compound; symmetry; functional; remark; result
Co₃Al₂Ge₂; Immm; r2SCAN meta-GGA; -; "largest atomic magnetic moment 0.74 μ_B; saturation magnetization 0.17 T; magnitude of the spin polarisation P at the Fermi energy 8 %; energetic preference for ferromagnetism over the lowest-lying alternative ordering 12 meV per magnetic atom"
PrEuTe₂; R3̄m; r²SCAN+rVV10; "4f moments left out; the magnetic order is undecided"; "largest atomic magnetic moment 6.86 μ_B; saturation magnetization 0.61 T; magnitude of the spin polarisation P at the Fermi energy 6 %; energetic preference for ferromagnetism over the lowest-lying alternative ordering -1 meV per magnetic atom"
YZrGa; I4/mmm; r2SCAN meta-GGA; the magnetic order is undecided; "largest atomic magnetic moment 0.12 μ_B; saturation magnetization 0.00 T; magnitude of the spin polarisation P at the Fermi energy 6 %; energetic preference for ferromagnetism over the lowest-lying alternative ordering 2 meV per magnetic atom"
Mn6ZnGeN2; P4/mmm; r2SCAN meta-GGA; -; "largest atomic magnetic moment 3.23 μ_B; saturation magnetization 0.01 T; magnitude of the spin polarisation P at the Fermi energy 5 %"